Computed values

formula, case, method, remark, base-10 logarithm of the per-site reverse rate constant in s⁻¹ at 300 °C and unit coverages
reaction C2* → 2 C* on Ru/Si-terminated CsCl-type RuSi(110) precovered with 12.3 Si per nm², surface cell area 0.97 nm², harmonic transition-state theory on RPBE//rev-vdW-DF2, the saddle has no imaginary mode on a rigid slab, 1.1
SiH2F2(ads) → SiHF2(ads) + H(ads) on the Rh(100) surface, -, harmonic transition-state theory on optB88-vdW//rev-vdW-DF2, the same calculation in rev-vdW-DF2 missed its lab check on barriers; it probably has a faster way to split; no saddle was found on the path; a reactant or product has no intact minimum, 1.6